Computed values

1. H in an interstitial site at the Si-terminated 3C-SiC(111)/Si-terminated CoSi₂(111) coincidence boundary, most stable site, one solute atom per 1.10 nm², matched at 9:13 surface cells, rotated by 13.9°, SiC strained by 1.5% and 1.5%: DFT (r2SCAN) (remark: an idealized interface, with no sites tried inside the SiC) distance between the hydrogen solute and its closest silicon neighbor 1.45 Å, Bader partial charge of the H impurity atom -0.74 e, V_Vor(H solute) 10.9 Å3
2. H segregant at the coincidence interface between Cu(111) and β-Si₃N₄(0001), most stable site, one solute atom per 0.50 nm², matched at 9:1 surface cells, rotated by 0°, Si3N4 strained by -0.3% and -0.3%: DFT (r2SCAN) (remark: an idealized interface, with no sites tried inside the Si3N4) distance between the hydrogen solute and its closest silicon neighbor 1.54 Å, distance between the hydrogen solute and its closest copper neighbor 1.70 Å, Bader partial charge of the H impurity atom -0.68 e, V_Vor(H solute) 9.6 Å3
3. interstitial H at the coincidence interface of Pnma NiSi(010) with two sheets of graphene, most stable site, one solute atom per 1.13 nm², matched at 4:21 surface cells, rotated by 12.6°, graphene strained by 2.4% and 1%: r2SCAN+rVV10 (remark: an idealized interface, with no sites tried inside the graphene) distance between the hydrogen solute and its closest silicon neighbor 1.48 Å, Bader partial charge of the H impurity atom -0.69 e, Hirshfeld-projected local moment on the H impurity atom 0.00 μB, V_Vor(H solute) 16.7 Å3